1. reaction Ru(Me-amd)2(CO)2(g) + 4 HCOOH(g) → Ru(s) + 4 HCN(g) + 10 CO(g) + 11 H2(g), Me-amd: N,N'-dimethylacetamidinate: rev-vdW-DF2 (remark: this method missed its lab check, putting depositions too far uphill) electronic energy of reaction 19.34 eV, free energy of reaction, ΔGr, at 200 °C and a partial pressure of 1 bar for each gas 3.06 eV, free energy of reaction, ΔGr, at 300 °C and a partial pressure of 1 bar for each gas 0.32 eV, free energy of reaction, ΔGr, at 400 °C and a partial pressure of 1 bar for each gas -2.44 eV
2. reaction MoI4(g) + SiH4(g) → Mo(s) + SiI4(g) + 2 H2(g): RPBE//rev-vdW-DF2 (remark: this method missed its lab check, putting depositions too far uphill) electronic energy of reaction -1.19 eV, free energy of reaction, ΔGr, at 200 °C and a partial pressure of 1 bar for each gas -1.57 eV, free energy of reaction, ΔGr, at 300 °C and a partial pressure of 1 bar for each gas -1.64 eV, free energy of reaction, ΔGr, at 400 °C and a partial pressure of 1 bar for each gas -1.71 eV
3. reaction Rh(C2H4)2Cp(g) + 5/4 (CH3)3CNH2(g) → Rh(s) + 51/8 C2H4(g) + 5/4 HCN(g): rev-vdW-DF2 (remark: this method missed its lab check, putting depositions too far uphill) electronic energy of reaction 5.38 eV, free energy of reaction, ΔGr, at 200 °C and a partial pressure of 1 bar for each gas 0.69 eV, free energy of reaction, ΔGr, at 300 °C and a partial pressure of 1 bar for each gas -0.18 eV, free energy of reaction, ΔGr, at 400 °C and a partial pressure of 1 bar for each gas -1.04 eV
4. reaction Ir(acac)(CO)2(g) + 6 HCOOH(g) → Ir(s) + 13 CO(g) + 13/2 H2(g) + 3 H2O(g), acac: acetylacetonate: RPBE//rev-vdW-DF2 (remark: this method missed its lab check, putting depositions too far uphill) electronic energy of reaction 12.15 eV, free energy of reaction, ΔGr, at 200 °C and a partial pressure of 1 bar for each gas -0.43 eV, free energy of reaction, ΔGr, at 300 °C and a partial pressure of 1 bar for each gas -2.61 eV, free energy of reaction, ΔGr, at 400 °C and a partial pressure of 1 bar for each gas -4.80 eV